Simulation summary

1. cadmium zinc sulfide CdZnS₂ (P3m1), +2% biaxial strain in the (0001) plane: GGA-PBEsol mean electron effective mass 0.14 m_e
2. InHF2 (P4/mmm), -1.6% biaxial strain in the (001) plane: GGA-PBE mean electron effective mass 0.30 m_e